Simulation summary

The reaction Zr(HCOO)* + 3 F* → Zr vacancy + ZrF3(HCOO)(g) at a top Zr atom (originally bonded to already come out onto the surface, 6.4 Å from its site, and has 6 F) on fluorinated m-ZrO2(-111) with 18.0 F/nm² (on a reconstructed surface, cell area 1.33 nm²) was studied in ωB97M-V//r2SCAN+rVV10 (remark: not checked against measurements; includes a rearrangement of the surface; the surface has many rebuilt forms, and lower ones may exist; the surface is metastable, as it has a lower form), where its etch product desorption energy equals 3.23 eV.
amorphous-phase VN (spin-unpolarized) was studied in r2SCAN (remark: not checked against measurements; a learned potential made the glass; rough, from one cell), where its bulk modulus equals 230 GPa.
Within PBEsol (partly with r2SCAN force constants) + T-matrix and Boltzmann transport, a Mo substitutional in cubic diamond (C) (net charge: +1, unpaired electrons: 1, free-carrier scattering omitted) (remark: the same calculation in r2SCAN missed its lab check on dopants that give free carriers; leaves out scattering by the defect's spin or reorientation; rough, as its electronic state depends on the k-points; sensitive to a small gap between the defect's levels) is found to have a κph (T = 300 K, n_def = 1 × 10¹⁷ cm⁻³) of 2230 W/(m K), a phonon thermal conductivity at 300 K and a defect density of 1 × 10¹⁸ cm⁻³ of 1990 W/(m K), a kL (300 K, defect conc. 1e19 cm⁻³) of 1190 W/(m K) and a lattice thermal conductivity (LTC) with 1 × 10^20 defects/cm^3 at T = 300 K of 316 W/(m K).
Within RPBE//rev-vdW-DF2, the reaction CH3CO* → CH3* + CO* on Ru(10-11) (remark: not checked against measurements) is found to have a reaction energy relative to isolated adsorbed species, without coadsorbate interactions of -0.51 eV.